First-principles data

Formula & Case & Theory & Remark & O 1s BE shift (initial state only) vs. mean O BE of the defect-free film [eV] & Initial-state ΔBE(O 1s) vs. the same atom without the defect [eV] \\
\hline
In-Ga-O in the amorphous phase (In:Ga at. ratio 2:1) & O atom (bonded to 2 In and 1 Ga; 3.29 Å from the defect) at an O vacancy (charge 0; the missing O was bonded to 3 In; nearest metals In at 1.7 Å, In at 2.0 Å, In at 2.2 Å, In at 3.2 Å and In at 3.3 Å) & DFT-r2SCAN & not checked against measurements; a learned potential made the glass; with the core hole its sign may differ & -0.23 & -0.25 \\
amorphous In-Ga-Zn-O (In:Ga:Zn = 2:3:1) & O atom (bonded to 2 In and 1 Zn; 3.67 Å from the defect) at an O vacancy holding two H (charge +2; as one H on metal and a hydroxyl; the missing O was bonded to 1 In, 2 Ga and 1 Zn; nearest metals Ga at 1.8 Å, Ga at 2.3 Å, In at 2.4 Å, Zn at 2.8 Å and Ga at 3.4 Å) & DFT-r2SCAN & not checked against measurements; a learned potential made the glass; without the cell's charged background, about 0.2 eV higher per unit of positive charge; with the core hole its sign may differ & -0.46 & 0.10 \\
amorphous InGaZnO4 & O atom (bonded to 1 In, 2 Ga and 1 Zn; 3.33 Å from the defect) at an O vacancy with one H 3.5 Å away (charge -1; as H on metal; the missing O was bonded to 3 In and 1 Ga; the metals nearest to the vacant site are In at 1.6 Å, In at 1.8 Å, In at 2.2 Å, Zn at 3.5 Å and Ga at 3.6 Å) & DFT-r2SCAN & not checked against measurements; a learned potential made the glass; metals trap two of the electrons, and in HSE06 such forms are almost never as stable as charge +1; without the cell's charged background, about 0.2 eV higher per unit of positive charge; with the core hole its sign may differ & 0.36 & 0.03 \\
amorphous In-Ga-Zn-O (In:Ga:Zn = 3:1:1) & O atom (bonded to 2 In and 1 Zn; 2.96 Å from the defect) at an O vacancy holding one H (charge +1; as H on metal; the missing O was bonded to 3 In and 1 Zn; nearest metals In at 2.1 Å, In at 2.2 Å, Zn at 2.6 Å, In at 2.7 Å and Zn at 2.9 Å) & DFT-r2SCAN & not checked against measurements; a learned potential made the glass; without the cell's charged background, about 0.2 eV higher per unit of positive charge; with the core hole its sign may differ & 0.07 & 0.01 \\